[r2SCAN molecular dynamics] Si(100)-(2×1), with one Cl on each dimer atom, one impact of a neutral 50 eV Kr atom, incident along the normal, on a line that passes 1.91 Å from Si 1.2 Å below the top and 0.14 Å from Si 2.5 Å below the top, slab at 0 K (remark: the slab is thin for this impact; one trajectory, not a mean): end-of-run kinetic energy of the non-escaping atoms at t = 808 fs = 3.81 eV, potential energy change at the end of the simulation (808 fs) = 12.58 eV, final energy loss to the surrounding solid through damping after 808 fs = 16.39 eV